Calculated properties

* wurtz-stannite Cu2HgSiS4, Sb at the Cu position, substitution level 1/8: DFT (r2SCAN) (remark: doubtful: the cells may differ in a second way, such as a distortion that only some of them made, so their differences needn't come from the stated change) average distance from the dopant site to its 4 nearest neighbors 2.668 Å